Computed values

Formula & Space group & Theory & Remark & Energy of mixing ΔE$_{mix}$ (reference states: BiAlO$_{3}$ and BiTiO$_{3}$, both in space group P4mm) [meV/atom] \\
\hline
Al1 Bi2 O6 Ti1 & I4mm, #107 & r²SCAN & doubtful: it includes the strain energy of another functional's geometry & 6.728 \\